First-principles data

Within optB88-vdW//rev-vdW-DF2, Ir(EtCp)(cod) adsorbed on Ir(111) precovered with 3.7 NH per nm² (1.61 nm² cell, cod: 1,5-cyclooctadiene) (remark: the same calculation in rev-vdW-DF2 missed its lab check on clean surfaces; the search may have missed a lower arrangement of the layer; it binds differently on the clean surface) is found to have a change in adsorption energy from the clean surface (positive if weaker) of 0.10 eV.